r2SCAN on r2SCAN+rVV10 geometries predicts that a Cl atom (bonded to Hf, and to Ga of the surface) of intact adsorbed HfCl4 on pristine surface of amorphous InGaZnO₄ (coverage 0.86 per nm²) (remark: one small patch, and a learned potential made the glass) has a Cl Bader charge (ground state) of -0.62 e, a Bader charge on Cl in the core-hole state, including the charge of the hole of 0.06 e and an adsorbate Bader electron gain in the core-hole state (overstates charge transfer) of 0.20. r2SCAN on r2SCAN+rVV10 geometries predicts that a Cl atom (in Cl5Si2; bonded to Si, and to Al of the surface; Cl-Si 2.39 Å, Cl-surface Al 2.39 Å) of reacted Si2Cl6 (split into Cl5Si2 (on Al and O) and Cl (on Al)) on clean α-Al₂O₃(0001) surface (coverage 0.73 per nm²) (remark: other products may be lower) has a Cl Bader charge (ground state) of -0.75 e, a Bader charge on Cl in the core-hole state, including the charge of the hole of -0.04 e and an adsorbate Bader electron gain in the core-hole state (overstates charge transfer) of 0.16. r²SCAN predicts that Cl trapped at a vacancy of Al in OsAl (Pm-3m) (Cl next to 4 Al and 3 Os, one Os atom moved from its own site to a site of Al) has a Cl Bader charge of -0.87 e and a volume of the Cl atom's Bader basin of 16.1 Å^3. r2SCAN on r2SCAN+rVV10 geometries gives a Cl atom (bonded to Al; one of 3 alike) of intact adsorbed AlCl3 on (0001) face of low quartz (α-SiO₂), terminated by geminal silanols at 9.7 per nm² (coverage 0.70 per nm²) a Cl Bader charge (ground state) of -0.80 e, a Bader charge on Cl in the core-hole state, including the charge of the hole of 0.03 e, an adsorbate Bader electron gain in the core-hole state (overstates charge transfer) of 0.07 and a range of initial-state Cl 2p3/2 core-level shifts among like atoms (max − min) of 0.38 eV. r2SCAN on r2SCAN+rVV10 geometries gives a Cl atom (in Cl4Ta; bonded to Ta, and to Hf of the surface; Cl-Ta 2.44 Å, Cl-surface Hf 2.81 Å) of the adsorbed product of the step O-H* + TaCl5 → O-TaCl4* + HCl on surface-hydroxylated m-HfO₂(1̄11) (2.3 OH_t and 2.3 OH_br per nm²) (coverage 0.76 per nm²) (remark: the product may have lower forms) a Cl Bader charge (ground state) of -0.62 e, a Bader charge on Cl in the core-hole state, including the charge of the hole of 0.04 e and an adsorbate Bader electron gain in the core-hole state (overstates charge transfer) of 0.23. r2SCAN on r2SCAN+rVV10 geometries gives a Cl atom (bonded to 3 Ru of the surface) of reacted Cl2 (split into 2 × Cl (on Ru)) on H/Ru(0001) (1 ML, fcc hollow) (coverage 0.99 per nm²) (remark: other products may be lower) a Cl Bader charge (ground state) of -0.38 e, a Bader charge on Cl in the core-hole state, including the charge of the hole of 0.01 e and an adsorbate Bader electron gain in the core-hole state (overstates charge transfer) of 0.64. r2SCAN on r2SCAN+rVV10 geometries gives a Cl atom (bonded to Hf, and to Mg of the surface; one of 4 alike) of intact adsorbed HfCl4 on bare MgO(100) (coverage 0.71 per nm²) (remark: a bond of the surface opens) a Cl Bader charge (ground state) of -0.70 e, a Bader charge on Cl in the core-hole state, including the charge of the hole of 0.03 e and an adsorbate Bader electron gain in the core-hole state (overstates charge transfer) of 0.14. r²SCAN predicts that diffusion of interstitial Cl in NiSi (Pnma) (at rest Cl takes a site of Si and pushes that atom out, at the highest saddle for diffusion along [100], Cl next to 2 Ni and 2 Si, host Si displaced off the lattice sites) has a Cl Bader charge of -0.80 e and a volume of the Cl atom's Bader basin of 14.6 Å^3.